First-principles data

With PBEsol, we obtain for Sc diffusion in bulk hcp Ru (remark: the same calculation in r2SCAN missed its lab check) a substitutional scandium energy relative to the most stable scandium state there of 0.00 eV and a ΔE(Sc_Ru–V_Ru) vs. the lowest-energy Sc configuration there of 2.67 eV.